Formula	Case	Theory	Minimum B–Y interatomic distance in charge state -4 [angstrom]	Displacement of B from the lattice site in charge state -4 [angstrom]
rhombohedral yttrium oxyfluoride	boron at the fluorine position (BF)	r2SCAN meta-GGA	2.22	0.03